Calculated properties

Crystal & Case & Functional & Remark & Result \\
\hline
CuI + SiCl2 → Cu(SiCl2I) (insertion, gas phase) & - & r²SCAN-D4//ωB97X-D3(BJ) & the same calculation in ωB97M-V missed its lab check on transition metals' reaction enthalpies & ΔHr(T = 298 K) -150.5 kJ/mol \\
ligand redistribution WO2(CH3)Cl(g) + Al(CH3)3(g) → WO2(CH3)2(g) + Al(CH3)2Cl(g) & - & r²SCAN-D4//ωB97X-D3(BJ) & not checked against measurements & ΔHr(T = 298 K) -31.9 kJ/mol \\
the gas-phase protolysis Hf(N(CH3)2)4 + (CH3)3CNH2 → Hf((CH3)3CNH)(N(CH3)2)3 + HN(CH3)2 & - & PBE0-D3(BJ)//ωB97X-D3(BJ) & the same calculation in ωB97M-V missed its lab check on transition metals' reaction enthalpies & ΔHr(T = 298 K) -1.7 kJ/mol \\
the gas-phase protolysis Rh(CH3O)Cl2 + CH3OH → Rh(CH3O)2Cl + HCl & - & r²SCAN-D4//ωB97X-D3(BJ) & the same calculation in ωB97M-V missed its lab check on transition metals' reaction enthalpies & ΔHr(T = 298 K) 19.2 kJ/mol \\
gas-phase reaction WCl5 + Si(OSiH3)3 → WCl4 + SiCl(OSiH3)3 & second reactant: a molecular model of an E′ centre, which is a threefold Si with an unpaired electron; surface modeled: silica & ωB97M-V//ωB97X-D3(BJ) & not checked against measurements; strong spin-orbit coupling is left out & ΔHr(T = 298 K) -263.0 kJ/mol; ΔrG(100 °C, 1 bar) -259.6 kJ/mol; ΔrG(200 °C, 1 bar) -258.3 kJ/mol; ΔrG(300 °C, 1 bar) -256.8 kJ/mol; ΔrG(400 °C, 1 bar) -255.3 kJ/mol \\
Ta(CH3)3Cl2 + SiHCl → Ta(SiHClCH3)(CH3)2Cl2 (insertion, gas phase) & - & ωB97M-V//ωB97X-D3(BJ) & this method missed its lab check on transition metals' reaction enthalpies & ΔHr(T = 298 K) -199.2 kJ/mol; ΔrG(100 °C, 1 bar) -136.6 kJ/mol; ΔrG(200 °C, 1 bar) -119.9 kJ/mol; ΔrG(300 °C, 1 bar) -103.4 kJ/mol; ΔrG(400 °C, 1 bar) -87.1 kJ/mol \\
gas-phase formation of BBr2OCH(CH3)2 and HBr from BBr3 and CH3CH(CH3)OH by protonolysis & - & ωB97M-V//ωB97X-D3(BJ) & - & ΔHr(T = 298 K) -87.2 kJ/mol; ΔrG(100 °C, 1 bar) -79.1 kJ/mol; ΔrG(200 °C, 1 bar) -76.3 kJ/mol; ΔrG(300 °C, 1 bar) -73.5 kJ/mol; ΔrG(400 °C, 1 bar) -70.6 kJ/mol \\
gas-phase oxidative addition Rh(EtCp) + SiH2Cl2 → RhH(SiHCl2)(EtCp) & - & PBE0-D3(BJ)//ωB97X-D3(BJ) & the same calculation in ωB97M-V missed its lab check on transition metals' reaction enthalpies; a species has a lower, rearranged form; an atom bridges the metal and another atom in the product & ΔHr(T = 298 K) -226.3 kJ/mol \\
gas-phase protolysis TiCp(OH)Cl2 + H2O → TiCp(OH)2Cl + HCl & - & PW6B95-D3(BJ)//ωB97X-D3(BJ) & the same calculation in ωB97M-V missed its lab check on transition metals' reaction enthalpies & ΔHr(T = 298 K) 34.6 kJ/mol \\
addition reaction WOCl4 + HBr → W(OH)BrCl4 in the gas phase & - & r²SCAN-D4//ωB97X-D3(BJ) & not checked against measurements & ΔHr(T = 298 K) 19.0 kJ/mol \\
the gas-phase oxidative addition CuCp + HCl → CuHCpCl & - & CCSD(T)//ωB97X-D3(BJ) & the same calculation in ωB97M-V missed its lab check on transition metals' reaction enthalpies; a large T1 diagnostic; a species has a lower, rearranged form; the path may end in a higher isomer of the product; a species is a high-lying triplet, not what would really form & ΔHr(T = 298 K) 108.3 kJ/mol \\
ligand redistribution SiH2ClCH3(g) + SiH4(g) → SiH3Cl(g) + SiH3CH3(g) & - & CCSD(T)//ωB97X-D3(BJ) & not checked against measurements & ΔHr(T = 298 K) 11.1 kJ/mol \\